Crystal & Symmetry & System & expt. & Functional & Remark & Surface energy [J/m2] \\
\hline
AlCu₂InTe₄(100) slab & #121 & 9.1 Å film & - & DFT-HSE06 & - & 0.52 \\
O₆Sr₂TiZr(100) slab & #87 & 8.4 Å film & - & DFT-r2SCAN & - & 1.24 \\
m-zirconium dioxide(001) slab & - & 7.8 Å film & ZrO2 (monoclinic, P21/c): mean surface energy 3.4 J/m² (surface enthalpy, anhydrous surface, averaged over facets, calorimetry on nanoparticles) & DFT-PBEsol & - & 1.45 \\
CIn₂NV₄(10-10) slab & #164 & 5.2 Å film & - & MACE-MPA-0 (machine-learned potential) & - & 1.92 \\
Sr4Mg3Al & P4/mmm & (110) surface, 11.4 Å film & - & SevenNet-0 (machine-learned potential) & - & 0.19 \\
RhRuTe₄(010) slab & #14 & 12.8 Å film & - & DFT-PBEsol & - & 0.77 \\
GeSc₅Se₅(100) slab & #12 & 17.1 Å film & - & HSE03 & doubtful: it includes the strain energy of another functional's geometry & 1.29 \\
Bi₂PdY₆(10-10) slab & #189 & 14.5 Å film & - & DFT-HSE06 & doubtful: it includes the strain energy of another functional's geometry & 0.79 \\